Computed values

monoclinic HfO<sub>2</sub>, C<sub>i</sub> defect, charge +4, atom: Hf with 7 O at 2.06 to 2.27 Å and 1 C at 2.66 Å, 2.7 Å from the defect by HSE06 ΔSCF on r2SCAN geometries (remark: such values missed their lab check, which had only other elements; the frozen core may make Hf's shifts 10 to 20% too large) → E<sub>B</sub>(Hf 4f) − E<sub>B</sub>(Hf 4f, perfect crystal) 1.13 eV
amorphous HfO<sub>2</sub>/amorphous SiO<sub>2</sub> heterostructure, Hf atom (bonded to 6 O at 1.94 to 2.27 Å; 3.5 Å from the defect's centre; 1.2 Å into the amorphous HfO2 from the interface) at interstitial H (charge +1; 4.6 Å into the amorphous HfO2 from the interface) in a stack by r2SCAN ΔSCF on HSE06 geometries (remark: atoms' shifts narrowly missed their lab check; one small model of the interface; the frozen core made Hf's shifts 21% too large in test molecules) → change in the same atom's Hf 4f binding energy on introducing the defect 0.27 eV
amorphous HfO<sub>2</sub> layer between (001)-oriented TiN electrodes with an additional 5.2 oxygen atoms per square nanometre, Hf atom (bonded to 7 O at 2.07 to 2.38 Å and 1 F at 2.61 Å; bonded to the added F; 3.4 Å into the amorphous HfO2 from the electrode's outer plane) at F on O's site (1.9 Å into the amorphous HfO2 from the electrode's outer plane) in a stack by LAK ΔSCF on r2SCAN geometries (remark: atoms' shifts narrowly missed their lab check; one small model of the interface; the stack has a lower, rebuilt form; a final state screened by an electron from the metal, up to 1 eV under the poorly screened one; the frozen core made Hf's shifts 21% too large in test molecules) → change in the same atom's Hf 4f binding energy on introducing the defect 0.06 eV